crystal; symmetry; functional; remark; magnetic moment [μ_B/atom]; experiment
SmCuP2; I4/mmm; r²SCAN; 4f moments left out; 0.00; -
hexagonal intermetallic Hf6NiGa2; P-62m, #189; r²SCAN; -; 0.00; -
tetragonal vanadium ruthenium silicide V3Ru4Si; P4/mmm, #123; r²SCAN; -; 0.31; -
cubic manganese aluminum carbide Mn3AlC; Pm-3m, #221; r²SCAN; -; 0.00; saturation moment per atom 0.756 μB
orthorhombic Gd2Mo3O12; -; r²SCAN+U; the magnetic order is undecided; 0.00; -
rhombohedral indium telluride In3Te; R-3m, #166; r²SCAN+rVV10; -; 0.00; -
tetragonal Cd2SnSiAs4; I-4, #82; r²SCAN+rVV10; -; 0.00; -
cubic intermetallic TaCr; Pm-3m, #221; r²SCAN; the magnetic order is undecided; 0.41; -